DFT results

Cl-adsorbed Ag(100) (θ = 3.0 Cl/nm², initially adsorbate-free surface), removal of one surface atom as AgCl(g), 1.33 nm² supercell by r²SCAN+rVV10 (remark: not checked against measurements; an upper bound) => E<sub>removal</sub> (easiest site found, any ligands from the surface) 3.76 eV
surface of amorphous InGaZnO<sub>4</sub>, initially clean, with HF adsorbed at an areal density of 12.0 nm⁻², removal of one surface atom as ZnF2(g), 1.16 nm² supercell by rev-vdW-DF2//r²SCAN+rVV10 (remark: not checked against measurements; a rebuilt layer, which a real surface needn't reach; an upper bound; one patch of a glass that a learned potential made) => E<sub>removal</sub> (easiest site found, any ligands from the surface) 2.85 eV